Computed values

Compound & System & Theory & Remark & Frozen-atom removal energy (to take neutral fragment of 1 Hf, 1 Cl, 1 O and 2 H far away with every atom frozen) [eV] \\
\hline
amorphous HfO2 with 6.7 OH per nm², then modified (added HCl: 3.3 per nm²) & recoil ejection of HfCl(OH2) from the surface, kick along the outward normal to the group fragment of 1 Hf, 1 Cl, 1 O and 2 H as a whole, which has 5 Hf-O bonds to the surface and whose Hf lies 2.37 Å below the highest atom, 1.19 nm² cell at 0 K & r²SCAN & not checked against measurements; a learned potential made the glass & 20.05 \\